First-principles data

SrAuP (space group P-6m2, hexagonal) was studied in GGA-PBEsol, where its near-Fermi-level density of states (DOS, window half-width ≈ 0.2 eV) equals 0.216 states/eV per atom, its isotropic shear modulus μ (Hill approximation) equals 40.09 GPa, its VRH Young's modulus equals 101.6 GPa, its elastic tensor component C$_{11}$ equals 158.8 GPa, its elastic tensor component C$_{12}$ equals 62.68 GPa and its elastic tensor component C$_{13}$ equals 39.33 GPa.

A sheet of ReSeTe (space group P-1) (1 layer) was studied in r2SCAN+D3(BJ), where its cleavage energy equals 0.4 J/m².

Mg$_3$PtPd$_2$Ga$_3$(10-10) (space group P-62m, hexagonal) (6.0 Å thick layer) was studied in r²SCAN, where its γ$_{surf}$ equals 1.2 J/m².

Within r²SCAN, RbCuO$_2$(100) (space group C2/c, monoclinic) (6.4 Å thick layer) is found to have a VBM depth below vacuum of 2.8 eV.

Ca$_2$Pt$_4$CuSi$_3$ (space group P-4m2, tetragonal) was studied in GGA-PBEsol, where its near-Fermi-level density of states (DOS, window half-width ≈ 0.4 eV) equals 0.507 states/eV per atom.

Within GGA-PBEsol, the neutral N vacancy in Hf$_2$CN (space group R3m, rhombohedral) (vs. pure elements, 28 atoms/cell) is found to have a formation energy E$_f$ of 4.3 eV.

Within HSE06, the (110) surface of Au5In2 (space group C2/c) (9.6 Å film) is found to have a theoretical E$_g$ of 0.0 eV.

Within WC, a Ge-on-Si substitution in A15 W$_3$Si (25% Ge substitution) is found to have a near-Fermi-level density of states (DOS, window half-width ≈ 0.4 eV) of 0.434 states/eV per atom.

The (101) surface of Sc2Rh4Pt2B (space group I4/mmm) (18.4 Å film) was studied in HISS (remark: doubtful: it includes the strain energy of another functional's geometry), where its γ$_{surf}$ equals 2.3 J/m².

Within r²SCAN, a sheet of VNi2Te3 (space group P21/m) (2 layers) is found to have a work function Φ of 4.7 eV.

CaRh$_2$Si$_2$ (space group I4/mmm, tetragonal) was studied in rVV10, where its volume per atom equals 17 A^3/atom.

Within PBEsol+DMFT, the (100) surface of Ni5Ge (space group C2/m) (11.0 Å film) is found to have a maximum long-time d-shell magnetic moment in the paramagnetic phase of 0.347 μ_B, a max. instantaneous d moment of 1.024 μ_B and a quasiparticle mass enhancement of 1.978.

Within OFR2, the neutral Ge vacancy (next to 4 Sn) in SnGe$_3$Si (space group P1, triclinic) (cell size N$_{atoms}$ = 30) is found to have a near-Fermi-level density of states (DOS, window half-width ≈ 0.4 eV) of 0.219 states/eV per atom.

Neutral interstitial O in Hf$_2$GaN (space group P6$_3$/mmc, hexagonal) (cell size N$_{atoms}$ = 32) was studied in r2SCAN-L, where its near-Fermi-level density of states (DOS, window half-width ≈ 0.4 eV) equals 0.302 states/eV per atom.

Within GGA-PBEsol, SrCaAu$_4$Al$_2$ (space group C2/m, monoclinic) is found to have a near-Fermi-level density of states (DOS, window half-width ≈ 0.4 eV) of 0.426 states/eV per atom and a ΔE$_{mix}$ vs. P63/mmc CaAu$_2$Al and P63/mmc SrAu$_2$Al of 16.37 meV/atom.

A Sr-on-Y substitution in 2H delafossite YCuO$_2$ (site fraction 1/8) was studied in WC, where its theoretical maximum gap around the Fermi energy equals 2.660 eV and its theoretical E$_{gap}$ (HOMO-LUMO) equals 0.000 eV. Experiment gives undoped YCuO2 (phase not stated) an optical gap of 3.5 eV.

A Hf-on-Zr substitution in Zr$_2$V$_3$Ir (space group P6$_3$/mmc, hexagonal) (8.33% Hf substitution) was studied in r²SCAN, where its a equals 5.188 Å, its lattice constant c equals 8.481 Å, its mean distance between the dopant and its 16 nearest neighbours equals 3.068 Å and its relative variation of the volume per atom equals -0.168 %.

PdNi$_2$B (space group Cmcm, orthorhombic) was studied in BEEF-vdW, where its near-Fermi-level density of states (DOS, window half-width ≈ 0.4 eV) equals 0.733 states/eV per atom.

A Cu-on-Fe substitution in FeB$_4$ (space group Pnnm, orthorhombic) (site fraction 1/8) was studied in HSE06, where its energy of substitution equals 2.5 eV.

A Ga-on-Ge substitution in Ba$_3$NiGe$_2$O$_8$ (space group P-3m1, trigonal) (site fraction 1/4) was studied in r²SCAN, where its theoretical maximum gap around the Fermi energy equals 1.257 eV and its theoretical E$_{gap}$ (HOMO-LUMO) equals 0.027 eV.

Within HSE06, the (100) surface of Au5Cu4Ga2 (space group C2/m) (4.3 Å film) (remark: doubtful: it includes the strain energy of another functional's geometry) is found to have a γ$_{surf}$ of 1.1 J/m².

Within OFR2, Ti$_5$Ni$_4$Pd$_2$Al (space group Imm2, orthorhombic) (remark: doubtful: it includes the strain energy of another functional's geometry) is found to have an E$_{form}$ of -0.5 eV per atom.

Ge$_2$Si (space group Cmc2$_1$, orthorhombic) was studied in HSE06, where its theoretical minimum direct band gap equals 0.906 eV.

Neutral interstitial C in Y$_6$Si$_2$PTe$_3$ (space group C2/m, monoclinic) (vs. pure elements, 36 atoms/cell) was studied in HSE06 (remark: doubtful: it includes the strain energy of another functional's geometry), where its formation energy E$_f$ equals 2.3 eV.

Cu substituting for Ir in Sr2Ca6Ir (space group Fm-3m) (1 in 4) was studied in r²SCAN (remark: doubtful), where its energy of substitution equals 1.4 eV.

Within PET-OMat-S (machine-learned potential), RuZn$_6$ (space group Fm-3m, cubic) is found to have an E$_{form}$ of -0.1 eV per atom.

The neutral O vacancy (2-fold site) in KSbO3-type KBiO$_3$ (vs. pure elements, 60 atoms/cell) was studied in SevenNet-l3i5 (machine-learned potential), where its formation energy E$_f$ equals 1.0 eV.

Hf$_3$NbCN$_2$ (space group Imm2, orthorhombic) was studied in HSE06, where its near-Fermi-level density of states (DOS, window half-width ≈ 0.4 eV) equals 0.345 states/eV per atom.

The (110) surface of Co4PdNi (space group Amm2) (5.4 Å film) was studied in r²SCAN, where its magnetic moment per atom equals 1.5 μ_B/atom.

Y$_2$CN$_2$O$_2$(11-20) (space group P-3m1, trigonal) (5.5 Å thick layer) was studied in HSE12, where its conduction band minimum below the vacuum level equals 1.2 eV.

Zr substituting for Ti in BaTiO3 (space group Amm2) (25% Zr) was studied in HSE06 (remark: doubtful), where its relative variation of the volume per atom equals 3.439 %.

Within HSE06, Mg$_2$FeCo$_3$ (space group R-3m, rhombohedral) is found to have a near-Fermi-level density of states (DOS, window half-width ≈ 0.4 eV) of 0.265 states/eV per atom, a spin polarisation in the vicinity of the Fermi level of -2.70 % and a highest spin moment of any atom of 3.292 μ_B.